| crystal | symmetry | case | method | remark | result |
|---|---|---|---|---|---|
| clean RuAl(110) surface | - | surface Ru atom (bonded to 6 Al and 4 Ru, and to Hf of the adsorbate; 0.1 Å below the adsorbate-free surface's top heavy atom) beside reacted HfCl4 (split into Cl3Hf (on Al and Ru) and Cl (on Al and Ru)), θ = 1.00 nm⁻² | r2SCAN ΔSCF on r2SCAN+rVV10 geometries | its lab check passed, but had no case like this; other products may be lower | core-level Ru 3d5/2 binding-energy shift (relative to the substrate's own line) 0.16 eV; initial-state part of the Ru 3d5/2 shift (relative to the substrate's own line) 0.06 eV; final-state (screening) part of the Ru 3d5/2 shift (relative to the substrate's own line) 0.10 eV |
| polar Pca2₁ phase of HfO₂ with 6.25 cat.% Al and compensating vacancies on 1.56% of O sites | - | (001) film, -2% epitaxial strain, one Hf₃₀Al₂O₆₃ SQS supercell | LDA | not checked against measurements | mean static permittivity (at fixed strain) 21.9; static permittivity normal to the film (at fixed strain) 25.2; mean optical permittivity 5.07; static permittivity along the long axis a (at fixed strain) 18.4; static permittivity along b (at fixed strain) 21.9; static permittivity along the polar axis c (at fixed strain) 25.2 |
| InGaZnO₄ (amorphous) | - | O atom (bonded to 2 Ga and 2 Zn; 3.23 Å from the defect) at interstitial H (charge -1; as a hydroxyl; nearest metals Zn at 2.4 Å, In at 2.6 Å, In at 2.6 Å, Zn at 2.8 Å and In at 3.2 Å) | r²SCAN | such values missed their lab check; a learned potential made the glass; it may ionize in a larger cell; metals trap two of the electrons, and in HSE06 such forms are almost never as stable as charge +1; includes a lasting rearrangement of the glass | quadrupole coupling C_Q of ¹⁷O -3.08 MHz; field-gradient asymmetry η 0.71 |
| amorphous In-Ga-Zn oxide (In:Ga:Zn = 3:1:2) | - | 12 O atoms (those within 4 Å of the defect) at an O vacancy (charge +2; the missing O was bonded to 3 In and 1 Ga; nearest metals Ga at 2.2 Å, In at 2.3 Å, In at 2.4 Å, In at 2.5 Å and Zn at 3.2 Å) | r²SCAN | not checked against measurements; a learned potential made the glass; without the cell's charged background, about 0.2 eV higher per unit of positive charge | mean initial-state O 1s binding-energy shift (relative to the same atoms without the defect) 0.39 eV |
| a Ge dangling bond (backed by two Si and one Ge) near the interface of SiO2 on relaxed Si0.5Ge0.5(001) | - | 0.5 Å into the Si0.5Ge0.5 from interface 2, total charge 0, reaction: Ge• + H2 → Ge-H + H | r2SCAN+rVV10 | one path at one site in one model; the released atom ends up bonded, not free; the same calculation in HSE06 missed its lab check | reverse barrier 0.92 eV |
| gas-phase addition of CH₃OH to RuOF₄ to form Ru(CH₃O)(OH)F₄ | - | - | PBE0-D3(BJ)//ωB97X-D3(BJ) | not checked against measurements; spin-contaminated | reaction enthalpy at 298 K -32.9 kJ/mol |
| alpha-Al2O3 | R-3c | C on O's site, charge 0, spin 1, about C2 symmetry, nucleus: Al with 5 O at 1.83 to 2.06 Å and 1 C at 2.09 Å, 2.09 Å from the atom with the most spin, mean of 2 alike | r2SCAN on HSE06 geometries | - | net spin on the atom (in its Voronoi cell) 0.060 electrons |
| gas-phase dissociative electron attachment e⁻ + Sb(NMe2)3 → Sb(NMe2)2 + NMe2⁻ | - | - | r2SCAN-D4//ωB97X-D3(BJ) | not checked against measurements | thermochemical threshold energy at 0 K 1.67 eV |
| β-Si₃N₄ (0001) with surface densities of 6.0 nm⁻² for NH₂ and 6.0 nm⁻² for NH | - | surface N atom (bonded to 2 Si, and to Al of the adsorbate; 1.5 Å below the adsorbate-free surface's top heavy atom) beside the adsorbed product of the step N-H* + AlCl3 → N-AlCl2* + HCl, θ = 0.67 nm⁻² | HSE06 ΔSCF on r2SCAN+rVV10 geometries | its lab check passed, but had no case like this; the product may have lower forms | core-level N 1s binding energy (from the vacuum level of the adsorbate-free surface, calibrated to one measured line) 400.09 eV; core-level N 1s binding-energy shift (relative to the substrate's own line) -0.35 eV |
| gaseous RuMeF3⁻ | - | quartet, anion of: trifluoro(methyl)ruthenium | ωB97X-D3(BJ) | - | zero-point energy 1.109 eV; lowest harmonic wavenumber 86 cm-1; highest harmonic wavenumber 3145 cm-1 |
| reaction YHCl₂(g) + e⁻ → YCl₂(g) + H⁻(g) | - | - | B2GP-PLYP-D3(BJ)//ωB97X-D3(BJ) | not checked against measurements | thermochemical threshold energy at 0 K 2.34 eV |
| Al(CH3)I2 adsorbed on Mo(110) | - | - | rev-vdW-DF2 | this method missed its lab check on binding energies; a bond is so stretched that an adsorbate may be little more than its pieces; a pose with a barely broken bond is lower; some starts fell apart, so it may be short-lived | harmonic free energy of adsorption at 10 Pa (200 °C) -2.77 eV; harmonic free energy of adsorption at 10 Pa (300 °C) -2.50 eV; harmonic free energy of adsorption at 10 Pa (400 °C) -2.22 eV |
| N_O in amorphous In-Ga oxide (In:Ga = 2:1) | - | where the host O had one 1.81 Å bond to Ga and two bonds to In of 2.14 and 2.28 Å | HISS | a learned potential made the glass; not checked against measurements, and a related check on crystals missed; one site in one model | transition level below conduction band (+1/-1) 1.08 eV; transition level above valence band (+1/-1) 2.51 eV |
| EtCpH adsorbed on Al/Ni-terminated NiAl(110) | - | EtCpH: 1-ethylcyclopentadiene | rev-vdW-DF2 | - | shortest bond from adsorbate C to surface Ni 2.14 Å; longest C-C bond length within the adsorbate 1.53 Å |
| amorphous In-Ga-Zn-O (In:Ga:Zn = 4:2:3) | - | O atom (bonded to 2 In and 1 Zn; 2.91 Å from the defect) at an O vacancy holding two H (charge +2; as one H on metal and a hydroxyl; the missing O was bonded to 1 In, 1 Ga and 2 Zn; nearest metals Ga at 1.8 Å, Zn at 2.1 Å, In at 2.5 Å, Zn at 2.9 Å and Zn at 3.5 Å) | HSE06 on r2SCAN geometries | such values missed their lab check; a learned potential made the glass | quadrupole coupling C_Q of ¹⁷O 4.98 MHz |
| *CH₃C(CH)CHC(CH₃)CH₂O + *O → *CH₃C(C)CHC(CH₃)CH₂O + *OH on Ru(0001) | - | - | optB88-vdW//rev-vdW-DF2 | the same calculation in rev-vdW-DF2 missed its lab check | activation barrier from the separately adsorbed reactants 1.46 eV |
| methylated amorphous SiO₂ with 2.8 × 10¹⁴ Si-CH₃/cm² and 1.4 × 10¹⁴ OH/cm² (SiOCH model) | - | reaction O-H* + SiH3(NSi2H6) → O-SiH2(NSi2H6)* + H2, 1.45 nm² periodic slab, gas held at 10 Pa | transition-state theory on r2SCAN+rVV10 | this method missed its lab check on sticking probabilities; one patch of a glass that a learned potential made; the slab may have a lower form; with estimated vibrations | log10 of the prefactor of the reaction from the adsorbed state in s⁻¹ (250 °C) 11.3; log10 of the rate constant of the reaction from the adsorbed state in s⁻¹ (250 °C) -0.7 |
| CH₃CH₂CH₂CH* ⟶ CH₃CH₂CH₂C* + H* at the Al-terminated (110) facet of γ-phase TiAl | - | - | rev-vdW-DF2 | this method missed its lab check | activation barrier from the adsorbed reactant 0.42 eV |
| reaction WCl(OH)(g) + e⁻ → W(OH)(g) + Cl⁻(g) | - | - | B2GP-PLYP-D3(BJ)//ωB97X-D3(BJ) | not checked against measurements; a ground state's spin is unsure | thermochemical threshold energy at 0 K 1.45 eV |
| amorphous phase of HfO₂ | - | reaction Hf-O + CH3OH → Hf-OCH3 + H-O of one molecule with one Hf-O bond, a single bond of length 2.4 Å selected for low TS energy, target Hf bound to 6 O, departing O bound to 4 Hf at 88°, 122° and 132° from the bond | rev-vdW-DF2 on r2SCAN+rVV10 geometries | not checked against measurements; a learned potential made the glass; other bonds change too; the search is unsure in glasses with a metal | energy of the molecule beside the bond before it reacts (relative to the free gas and the empty glass) 0.12 eV |
| a free-standing (001) film of 6 cation layers cut from polar orthorhombic (Pca21) HfO2 | - | polar axis c, 1×2 cell, with 2 × (OH⁻ added on the positive face and H⁺ added on the negative face), doped with 2 Lu for Hf and 1 O vacancy per 52 Å² cell, dopants in the outermost cation layer at the polarization's negative face | LDA on r2SCAN+rVV10 geometries | not checked against measurements; sensitive to the arrangement of H | change on doping in the vacuum-level step (polarization's positive face minus polarization's negative face) 0.14 eV |
| amorphous In-Ga-Zn-O (In:Ga:Zn = 5:1:3) | - | Zn atom (bonded to 4 O; to 5 O without the defect; 3.58 Å from the defect) at interstitial H (charge +1; as a hydroxyl; nearest metals Zn at 2.4 Å, In at 2.7 Å, Ga at 2.8 Å, In at 2.8 Å and Zn at 3.0 Å) | r²SCAN | such values missed their lab check; a learned potential made the glass | quadrupole coupling C_Q of ⁶⁷Zn 15.2 MHz; field-gradient asymmetry η 0.87 |
| (0001) face of SiC (4H polytype) bearing one OH per uppermost Si atom | - | C atom (bonded to 2 H, C and Al; one of 3 alike) of intact adsorbed AlEt3, θ = 1.02 nm⁻² | r2SCAN+rVV10 | an idealized termination | bond length C-H 1.10 Å; bond length C-C 1.54 Å; bond length C-Al 1.99 Å; height above the adsorbate-free surface's top heavy atom 2.7 Å |
| V_N defect in the interface region of Si₄O₅N₂ on Si(001) | - | distance to interface 1 = 3.4 Å, in a-Si₄O₅N₂, Si coordination number 3 | HSE06 | one site in one model; this method missed its lab check | isotropic Si-29 hyperfine coupling of the atom with the most spin (charge state 0) -600.9 MHz |